DFT results

PBE0-D3(BJ) predicts that the gas-phase reaction Mn(allyl)2 → Mn(allyl) + allyl (remark: a ground state's spin is unsure) has a shortest Mn-C bond to the ligand that leaves, measured in the reactant before dissociation of 2.148 Å, an upper end of the range of Mn–C distances to the leaving ligand in the optimized reactant structure of 2.152 Å, a total Wiberg-Mayer bond index to the leaving ligand of 0.89, a QTAIM charge of the leaving ligand in the reactant of -0.47 e and a bond snapping energy (electronic, unrelaxed fragments) of 309 kJ mol⁻¹.